DFT results

When Co1 Ir9 W2 (P4/mmm, No. 123) is calculated with r2SCAN, the volume is 14 Å³/atom.